Computed values

| Compound | Case | Functional | Remark | Result |
|---|---|---|---|---|
| a-Al<sub>2</sub>O<sub>3</sub> (7.2 OH/nm²) | HfCl4 adsorbed on a full inhibitor layer of butylphosphonic acid (bound by BuPO3H2 + OH* → PC4H10O3* + H2O; 5.4 per nm²), less one molecule per cell,, lateral cell area 1.11 nm², under 10 Pa of gas | transition-state theory on r²SCAN+rVV10 | not checked against measurements; it binds more strongly between the inhibitors; one patch of a glass that a learned potential made; rates may be too high at low temperature; the reference layer relaxed to a lower form; the slab has a lower form; with estimated vibrations | log10 of the equilibrium site occupancy (fraction of sites) by the intact molecule at 250 °C, neglecting reactions -5.1 |
| W (110), bare | MoCl5 adsorbed on a full inhibitor layer of N,N-dimethylaniline (bound by PhNMe2 → C8H10N* + ½ H2; 2.0 per nm²), less one molecule per cell,, lateral cell area 1.48 nm², under 10 Pa of gas | transition-state theory on r²SCAN+rVV10 | not checked against measurements; with estimated vibrations | log10 of the equilibrium site occupancy (fraction of sites) by the intact molecule at 400 °C, neglecting reactions 0.0 |
| bare Mo(110) | butyl(dimethylamino)dimethylsilane adsorbed, 1.12 nm² cell, gas at 10 Pa | transition-state theory on r²SCAN+rVV10 | crowded by its periodic images | log10 of the equilibrium site occupancy (fraction of sites) by the intact molecule at 250 °C, neglecting reactions -0.3 |
| Cu (111), bare | tetrakis(tert-butoxo)hafnium adsorbed on a full inhibitor layer of butylphosphonic acid (bound by BuPO3H2 → PC4H10O3* + ½ H2; 5.4 per nm²), lateral cell area 1.48 nm², under 10 Pa of gas | transition-state theory on rev-vdW-DF2//r²SCAN+rVV10 | not checked against measurements; with estimated vibrations | log10 of the equilibrium site occupancy (fraction of sites) by the intact molecule at 250 °C, neglecting reactions -12.9 |
| amorphous HfO2 with 6.7 OH per nm² | phenylphosphonic acid adsorbed, 1.19 nm² cell, gas at 10 Pa | transition-state theory on rev-vdW-DF2//r²SCAN+rVV10 | not checked against measurements; one patch of a glass that a learned potential made | log10 of the equilibrium site occupancy (fraction of sites) by the intact molecule at 250 °C, neglecting reactions 0.0 |
| amorphous Si3N4 with 4.3 NH2 and 4.3 NH per nm², carrying the product of N-H* + MoF6 → N-MoF5* + HF | H2 adsorbed, 1.16 nm² cell, gas at 10 Pa | transition-state theory on HSE06-D3(BJ)//r²SCAN+rVV10 | not checked against measurements; one patch of a glass that a learned potential made; the precursor's own reaction is doubtful; the slab has a lower form | log10 of the equilibrium site occupancy (fraction of sites) by the intact molecule at 250 °C, neglecting reactions -7.2 |
| methylated amorphous SiO2 (a model of SiOCH), with 2.8 Si-CH3 and 1.4 OH per nm² | bis(tert-butylimido)bis(dimethylamido)molybdenum adsorbed, 1.45 nm² cell, gas at 10 Pa | transition-state theory on HSE06-D3(BJ)//r²SCAN+rVV10 | not checked against measurements; one patch of a glass that a learned potential made; the slab may have a lower form | log10 of the equilibrium site occupancy (fraction of sites) by the intact molecule at 250 °C, neglecting reactions -5.9 |
| clean TiN(100) | H2 adsorbed on a full inhibitor layer of bis(dimethylamino)dimethylsilane (bound by SiMe2(NMe2)2 → SiC4H12N* + C2H6N*; 1.1 per nm²), lateral cell area 1.78 nm², under 10 Pa of gas | transition-state theory on optB88-vdW//r²SCAN+rVV10 | r2SCAN+rVV10 missed its lab check on layers' densities and losses | log10 of the equilibrium site occupancy (fraction of sites) by the intact molecule at 250 °C, neglecting reactions -10.7 |
| Ru (0001), bare | tetrakis(ethylmethylamido)hafnium adsorbed on a full inhibitor layer of 3-hexyne (bound by hexyne → C6H9* + ½ H2; 3.2 per nm²), less one molecule per cell,, lateral cell area 1.57 nm², under 10 Pa of gas | transition-state theory on optB88-vdW//r²SCAN+rVV10 | not checked against measurements; with estimated vibrations | log10 of the equilibrium site occupancy (fraction of sites) by the intact molecule at 250 °C, neglecting reactions -8.5 |
| 2×1-reconstructed Si(100) with both atoms of each dimer terminated by one H apiece | tetrakis(dimethylamido)hafnium adsorbed on a full inhibitor layer of butylphosphonic acid (bound by BuPO3H2 + H* → PC4H10O3* + H2; 5.1 per nm²), less one molecule per cell,, lateral cell area 1.18 nm², under 10 Pa of gas | transition-state theory on HSE06-D3(BJ)//r²SCAN+rVV10 | not checked against measurements; with estimated vibrations | log10 of the equilibrium site occupancy (fraction of sites) by the intact molecule at 250 °C, neglecting reactions -9.4 |
| amorphous MoO3 with 4.1 OH per nm² (a model of molybdenum's native oxide) | MoO2Cl2 adsorbed on a full inhibitor layer of butylphosphonic acid (bound by BuPO3H2 + OH* → PC4H10O3* + H2O; 3.4 per nm²), less one molecule per cell,, 1.46 nm² cell, gas at 10 Pa | transition-state theory on optB88-vdW//r²SCAN+rVV10 | not checked against measurements; one patch of a glass that a learned potential made; the reference layer relaxed to a lower form; with estimated vibrations | log10 of the equilibrium site occupancy (fraction of sites) by the intact molecule at 400 °C, neglecting reactions -8.2 |
| wurtzite-type CoO(0001) surface with a bridging OH coverage of 5.7 nm⁻² (model of the native oxide of Co) | MoO2Cl2 adsorbed on a full inhibitor layer of acetic acid (bound by AcOH + OH* → C2H3O2* + H2O; 5.7 per nm²), less one molecule per cell,, lateral cell area 1.40 nm², under 10 Pa of gas | transition-state theory on rev-vdW-DF2//r²SCAN+rVV10 | not checked against measurements; this method nearly closes the oxide's gap; with estimated vibrations | log10 of the equilibrium site occupancy (fraction of sites) by the intact molecule at 400 °C, neglecting reactions -1.1 |